According to PBE0-D3(BJ)//ωB97X-D3(BJ), the gas-phase dissociative electron attachment e⁻ + SiH3(StBu) → SiH2(StBu)⁻ + H (remark: not checked against measurements) has a thermochemical onset at 0 K of 1.95 eV. At the PBE0-D3(BJ)//ωB97X-D3(BJ) level, the gas-phase electron-impact dissociative ionization TaCl2Br3 + e⁻ → Cl⁺ + TaClBr3 + 2e⁻ (remark: not checked against measurements) shows a thermochemical onset at 0 K of 16.54 eV. At the PBE0-D3(BJ)//ωB97X-D3(BJ) level, the electron-attachment-induced fragmentation of vapor-phase Ge(O)H2 into Ge(O)H⁻ and neutral H (remark: not checked against measurements) shows a thermochemical onset at 0 K of 0.70 eV. According to ωB97M-V//ωB97X-D3(BJ), the gas-phase dissociative electron attachment e⁻ + Rh(hfac)(CO) → Rh(hfac)⁻ + CO (hfac: hexafluoroacetylacetonato) (remark: not checked against measurements; spin-contaminated) has a thermochemical onset at 0 K of 0.34 eV. According to ωB97M-V//ωB97X-D3(BJ), the gas-phase dissociative electron attachment e⁻ + Fe(C2H4)(CO)3 → Fe(CO)3⁻ + C2H4 (remark: not checked against measurements; a ground state's spin is unsure) has a thermochemical onset at 0 K of -0.24 eV. According to PBE0-D3(BJ)//ωB97X-D3(BJ), the reaction SiF3(NH2)(g) + e⁻ → SiF3(g) + NH2⁺(g) + 2e⁻ (remark: not checked against measurements) has a thermochemical onset at 0 K of 15.99 eV. At the CCSD(T)//ωB97X-D3(BJ) level, the gas-phase dissociative ionization e⁻ + Ga(NMe3) → Ga⁺ + NMe3 + 2 e⁻ (remark: not checked against measurements) shows a thermochemical onset at 0 K of 6.48 eV. According to PBE0-D3(BJ)//ωB97X-D3(BJ), the gas-phase electron-impact dissociative ionization HfCl4 + e⁻ → Cl⁺ + HfCl3 + 2e⁻ (remark: not checked against measurements) has a thermochemical onset at 0 K of 18.15 eV. According to ωB97M-V//ωB97X-D3(BJ), the gas-phase dissociative ionization e⁻ + CF3OO → CF3O⁺ (much stretched) + O + 2 e⁻ (parent molecule: trifluoromethylperoxyl radical) (remark: not checked against measurements; DFT may falsely share the charge between the ion's pieces) has a thermochemical onset at 0 K of 15.42 eV. At the CCSD(T)//ωB97X-D3(BJ) level, electron-impact dissociative attachment of ZrHF2 gas forming ZrF2 and H⁻ (remark: not checked against measurements; a ground state's spin is unsure) shows a thermochemical onset at 0 K of 2.53 eV. At the B2GP-PLYP-D3(BJ)//ωB97X-D3(BJ) level, the gas-phase dissociative ionization e⁻ + V(OH)3 → V(OH)2⁺ + OH + 2 e⁻ (remark: not checked against measurements) shows a thermochemical onset at 0 K of 11.44 eV. At the PBE0-D3(BJ)//ωB97X-D3(BJ) level, the gas-phase dissociative ionization e⁻ + tBu-dad → (CH3)3CNCHCHN + tBu⁺ + 2 e⁻ (parent molecule: 1,4-di-tert-butyl-1,4-diazabutadiene) shows a thermochemical onset at 0 K of 9.74 eV. According to CCSD(T)//ωB97X-D3(BJ), electron-impact dissociative attachment of BCl3(AsH3) gas forming BCl2(AsH3) and Cl⁻ (remark: not checked against measurements) has a thermochemical onset at 0 K of 1.09 eV. At the r²SCAN-D4//ωB97X-D3(BJ) level, electron-impact ion-pair formation from gas-phase Rh(CO)3 producing Rh(CO)2⁻ and CO⁺ (remark: not checked against measurements) shows a thermochemical onset at 0 K of 13.20 eV. At the ωB97M-V//ωB97X-D3(BJ) level, electron-impact dissociative attachment of NbFCl2 gas forming NbCl2 and F⁻ (remark: not checked against measurements) shows a thermochemical onset at 0 K of 2.53 eV. At the r²SCAN-D4//ωB97X-D3(BJ) level, the gas-phase ion-pair formation e⁻ + MoCl5(SMe) → MoCl4(SMe)⁺ (rearranged) + Cl⁻ + e⁻ (remark: not checked against measurements) shows a thermochemical onset at 0 K of 6.47 eV. According to PBE0-D3(BJ)//ωB97X-D3(BJ), the gas-phase dissociative electron attachment e⁻ + MoPhF5 → MoF5 + Ph⁻ (remark: not checked against measurements) has a thermochemical onset at 0 K of 0.48 eV. At the B2GP-PLYP-D3(BJ)//ωB97X-D3(BJ) level, the polar dissociation of an isolated GeF(OH)3 molecule to GeF(OH)2⁺ and OH⁻ by electron impact (remark: not checked against measurements) shows a thermochemical onset at 0 K of 11.09 eV. At the CCSD(T)//ωB97X-D3(BJ) level, the reaction GaCl(NH2)(g) + e⁻ → GaCl(g) + NH2⁺(g) + 2e⁻ (remark: not checked against measurements) shows a thermochemical onset at 0 K of 12.48 eV. According to r²SCAN-D4//ωB97X-D3(BJ), the gas-phase dissociative electron attachment e⁻ + GeF4(NH3) → GeF4⁻ + NH3 (remark: not checked against measurements) has a thermochemical onset at 0 K of -0.78 eV. At the CCSD(T)//ωB97X-D3(BJ) level, NCO⁻ formation from In(NCO)2 by gas-phase DEA with loss of neutral In(NCO) (remark: not checked against measurements) shows a thermochemical onset at 0 K of -1.90 eV. At the PBE0-D3(BJ)//ωB97X-D3(BJ) level, the electron-attachment-induced fragmentation of vapor-phase LaOBr into LaBr⁻ and neutral O (remark: not checked against measurements) shows a thermochemical onset at 0 K of 6.54 eV. According to CCSD(T)//ωB97X-D3(BJ), the gas-phase dissociative ionization e⁻ + SeH(NHMe) → Se(NHMe) + H⁺ + 2 e⁻ (remark: not checked against measurements) has a thermochemical onset at 0 K of 16.40 eV. At the r²SCAN-D4//ωB97X-D3(BJ) level, the gas-phase electron-impact dissociative ionization e + Mn(OAc)2 → Mn(OAc)⁺ + OAc + 2e (remark: not checked against measurements) shows a thermochemical onset at 0 K of 11.57 eV. According to ωB97M-V//ωB97X-D3(BJ), ion-pair production in the gas phase (e + BF(OH) → B(OH)⁺ + F⁻ + e) (remark: not checked against measurements) has a thermochemical onset at 0 K of 11.34 eV. At the ωB97M-V//ωB97X-D3(BJ) level, the gas-phase ion-pair formation e⁻ + Ge(OH) → Ge⁺ + OH⁻ + e⁻ (remark: not checked against measurements) shows a thermochemical onset at 0 K of 10.16 eV. At the r²SCAN-D4//ωB97X-D3(BJ) level, the gas-phase dissociative electron attachment e⁻ + GeMe2Cl2 → GeMeCl2 + CH3⁻ (remark: not checked against measurements) shows a thermochemical onset at 0 K of 3.21 eV. At the r²SCAN-D4//ωB97X-D3(BJ) level, the gas-phase dissociative electron attachment e⁻ + Zr(CF3)(OMe)3 → Zr(OMe)3⁻ + CF3 (remark: not checked against measurements) shows a thermochemical onset at 0 K of 2.86 eV. At the PBE0-D3(BJ)//ωB97X-D3(BJ) level, electron-impact dissociative attachment of FeH(CO) gas forming Fe(CO) and H⁻ (remark: not checked against measurements; a ground state's spin is unsure) shows a thermochemical onset at 0 K of 2.47 eV. At the PBE0-D3(BJ)//ωB97X-D3(BJ) level, the gas-phase dissociative electron attachment e⁻ + GeMe(OH)2 → GeMe(OH)⁻ + OH (remark: not checked against measurements) shows a thermochemical onset at 0 K of 2.40 eV. At the ωB97M-V//ωB97X-D3(BJ) level, the gas-phase dissociative ionization e⁻ + BCl(NH3) → B(NH3)⁺ + Cl + 2 e⁻ (remark: not checked against measurements) shows a thermochemical onset at 0 K of 10.78 eV. At the B2GP-PLYP-D3(BJ)//ωB97X-D3(BJ) level, the gas-phase dissociative ionization e⁻ + OsF3 → OsF2 + F⁺ + 2 e⁻ (remark: not checked against measurements) shows a thermochemical onset at 0 K of 21.10 eV.